First-principles data

| crystal | symmetry | case | theory | remark | result |
|---|---|---|---|---|---|
| KIn₂ClBr₂ | I4/mmm | Rb atom occupying a K lattice site, 1-in-5 replacement | HSE | - | calculated widest gap near the Fermi level 2.280 eV; calculated gap between filled and empty levels 2.280 eV |
| AsBe2PSr | No. 107 | - | r²SCAN | - | formation energy -0.78 eV per atom |
| U3O8 | Cmcm | Hf substituting for U (site 1 of 3), 1 in 12 | GGA-PBEsol | - | lattice constant a 6.954 Å; lattice constant b 11.38 Å; lattice constant c 8.218 Å; mean distance from the doped site to its 7 nearest neighbours 2.165 Å; change in volume per atom -1.423 % |
| Pd6ScZr | No. 123 | - | HSE | doubtful | density of states within about 0.4 eV of the Fermi level 0.131 states/eV per atom |
| chromium diarsenide | No. 12 | (100) surface plane, film 15.3 angstroms in thickness | DFT-LDA | - | density of states within about 0.2 eV of the Fermi level 0.591 states/eV per atom; spin polarisation near the Fermi level -4.95 %; largest spin moment on one atom 1.496 μB |
| Sc8P3Te3S | R-3m | neutral Sc vacancy (5-fold site), 30-atom cell | HSE | - | density of states within about 0.4 eV of the Fermi level 0.405 states/eV per atom |
| Ag2Cl6Zr | No. 148 | (0001) surface plane, film 17.5 angstroms in thickness | TASK | - | ionization potential 7.27 eV |
| CoGe2Ti | No. 129 | (100) surface plane, film 9.2 angstroms in thickness | DFT-LDA | - | work function 4.69 eV |
| Cu2Ga2Se3Te | C2 | - | PET-OMAD-S+D3(BJ) (machine-learned potential) | - | shear modulus (Hill average) 26.26 GPa; Young's modulus (Hill average) 69.99 GPa; Poisson's ratio (Hill average) 0.333 |
| Hg3Zn3S4Se2 | Cm | - | GGA-PBEsol | - | calculated widest gap near the Fermi level 0.214 eV; calculated gap between filled and empty levels 0.214 eV |
| C2GeNb4Sb | No. 187 | Si_Ge defect, on 1 of 4 sublattice sites | r2SCAN+rVV10 | - | density of states within about 0.4 eV of the Fermi level 0.436 states/eV per atom |
| half-Heusler AuSnTm | - | Zr_Tm defect, on 1 of 8 sublattice sites | GGA-PBEsol | - | density of states within about 0.4 eV of the Fermi level 2.281 states/eV per atom; spin polarisation near the Fermi level -83.67 %; net spin moment of the cell 10.64 μB; largest spin moment on one atom 1.445 μB |
| Au3Pd4Y | No. 51 | Pt_Au defect (site 2 of 3), on 1 of 12 sublattice sites | GGA-PBEsol | - | density of states within about 0.4 eV of the Fermi level 0.403 states/eV per atom |
| Au2Sn2Zn3 | No. 194 | In_Sn defect, on 1 of 12 sublattice sites | GGA-PBEsol | - | substitution energy -0.21 eV |
| CdMgS2Se4Zn4 | No. 1 | - | HSE | - | mean distance from Cd to its 4 nearest neighbours 2.609 Å |
| Ti2MoC2Si | P63mc | Zr substituting for Ti (3-fold site), 1 in 16 | r²SCAN | - | density of states within about 0.4 eV of the Fermi level 0.336 states/eV per atom |